First-principles data

[r2SCAN+rVV10] WAsO4 (C2/m): heat of formation = -1.74 eV/atom
[PBEsol+DMFT at 600 K with a fixed double counting] Ni2Pd9AlTe2 (P4/mmm), double counting: fixed, bands: pbesol, kelvin: 600: relative DMFT spectral weight of the magnetic ions at the poorer gap edge (taken as 0 for no gap or a gap set by a wide band) = 0.00 %
[PBEsol] TiVAs2 (P21/m): V/N = 15.9 Å³ per atom
[r2SCAN] CsBiBr2 (P4/mmm): calculated band gap = 0.00 eV